Computed values

OH-terminated amorphous InGaZnO4 (6.9 OH nm⁻²), band of the O-H stretch of OH bonded to Ga (one mode per cell) at the reacting site before the step O-H* + O-SiMe2(NMe2)* → (O)2SiMe2* + HNMe2 (earlier: SiMe2(NMe2)2 binds at O-H and loses NMe2 as HNMe2), 1.2 nm² cell by rev-vdW-DF2 (remark: such values missed their lab check in r2SCAN+rVV10; one small patch, and a learned potential made the glass) => harmonic frequency 3650 cm-1
β-Ga2O3 (space group C2/m), Al on Ga's site next to a vacancy of O, on the Ga site with 6 O neighbours at a mean 2.00 Å and the O site with 4 Ga neighbours at a mean 2.01 Å, net spin 0 μB at charge +2 and 1 μB at charge +1, in a metastable form at charge +1 by DD-r²SCAN (remark: one charge is never the lowest (negative U); it has rearranged away from the named sites; the pair isn't bound at some charges; such values missed their lab check) => relaxation energy in charge state +2, from the equilibrium geometry of charge state +1 1.22 eV, Huang–Rhys factor S for relaxation in charge state +2 from the geometry of charge state +1 35, 1D effective phonon energy ħΩ, charge +2, +2/+1 CCD 30 meV, 1D effective phonon energy ħΩ, charge +1, +2/+1 CCD 26 meV
clean (010) face of orthorhombic NiSi (Pnma, shortest axis b), N atom (bonded to 2 C and Zr, and to Si of the surface; one of 2 alike) of intact adsorbed Zr(NEtMe)4, coverage 0.44 per nm² by r²SCAN on r²SCAN+rVV10 geometries (remark: the thin slab distorts; the surface is metastable, as it has a lower form; partly dissociated, with a bond stretched by over 18%) => ground-state Bader charge of N -1.52 e, Bader charge of N with the core hole (hole charge included) -1.34 e, change in adsorbate Bader electron population from the ground state to the core-hole state (overestimates electron transfer) 0.46, spread of initial-state N 1s binding-energy shifts over like sites (maximum minus minimum) 0.15 eV
a parallel bilayer of GaS in AbbA BccB stacking, under a vertical pressure of 2 GPa, sites lettered from the bottom, anions in capitals by rev-vdW-DF2 (remark: not checked against measurements) => E_v vs. top-surface vacuum level -6.012 eV, vacuum-aligned CBM (top-side vacuum reference) -4.104 eV
Pb2ZrTiO6 (lead zirconate titanate 50/50) (space group R3m), Pd incorporated on the Pb sublattice, on the 3a site with 9 O neighbours at a mean 2.77 Å, with the pure elements as reservoirs by HSE (remark: a lower state may be missing; a hybrid suits this metal reservoir poorly; not checked against measurements) => charge-state -2 formation energy (E_F at the VB maximum) 6.99 eV
In1 Pd2 (space group Pnma) by GGA-PBEsol (remark: not checked against measurements) => (ħω_p,a)² 11.5 eV², b-axis Drude plasma energy squared 25.7 eV², squared Drude plasma frequency (ħω_p)² along c 39.5 eV²
cubic ceric oxide, O vacancy, net spin 1 μB at charge +1 and 2 μB at charge 0 by DD-r²SCAN (remark: from an extrapolated curve; such values missed their lab check) => relaxation energy in charge state 0, from the equilibrium geometry of charge state +1 0.51 eV, Huang–Rhys factor S for relaxation in charge state 0 from the geometry of charge state +1 9.5
amorphous In-Ga-Zn oxide (In:Ga:Zn = 1:2:1), O atom (neighbours Ga at 1.81 Å (which has 4 O), Ga at 1.86 Å (4 O), In at 2.21 Å (4 O); 2.58 Å from the defect) at an O vacancy holding two H (charge 0; as two H on metals; the missing O was bonded to 1 In, 1 Ga and 1 Zn; nearest metals Zn at 1.8 Å, Ga at 2.1 Å, In at 2.6 Å, Ga at 3.1 Å and Ga at 3.2 Å) by LAK on r²SCAN geometries (remark: such values missed their lab check; a learned potential made the glass) => ¹⁷O quadrupolar coupling constant C_Q 5.54 MHz, quadrupole asymmetry parameter η 0.55